Computed values

formula & symmetry & system & theory & remark & result \\
\hline
anatase (TiO$_2$) & - & Pt$_{\mathrm{Ti}}$, chemical potentials referenced to the elemental phases & r²SCAN with HSE06 band edges & not checked against measurements & formation energy with Fermi level in mid gap 9.25 eV; most stable charge with Fermi level in mid gap 0.00 e \\
YAG (Al$_5$Y$_3$O$_{12}$) & - & P$_{\mathrm{Al}}$, Wyckoff position 24d, 4 O neighbors, mean distance 1.77 Å, chemical potentials referenced to the elemental phases (Δμ$_i$ = 0) & HSE06 & not checked against measurements & formation energy with Fermi level in mid gap 1.73 eV; most stable charge with Fermi level in mid gap 2 e; formation energy with Fermi level at valence band top (charge +2) -4.57 eV; formation energy with Fermi level at valence band top (charge 0) 5.79 eV \\
monoclinic HfO2 & P21/c & Ti on Hf's site, with the pure elements as reservoirs & rev-vdW-DF2 with HSE06 band edges & not checked against measurements & formation energy with Fermi level in mid gap 1.65 eV; most stable charge with Fermi level in mid gap 0.00 e \\
ZrSiO$_4$ & I4$_1$/amd, no. 141 & Cu$_{\mathrm{i}}$, chemical potentials referenced to the elemental phases & r²SCAN with HSE06 band edges & a lower state may be missing; not checked against measurements & formation energy with Fermi level in mid gap 2.83 eV; most stable charge with Fermi level in mid gap 1 e \\